Compound  Space group  Functional  Screened Coulomb repulsion μ
hexagonal GeHoMg  P-62m  a calculation of the electrons' pair interaction (RPA screening on LDA's bands)  0.58
hexagonal ScZr  P-6m2  a calculation of the electrons' pair interaction (RPA screening on LDA's bands)  0.51
cubic OPd2Zr4  Fd-3m  a calculation of the electrons' pair interaction (RPA screening on LDA's bands)  0.49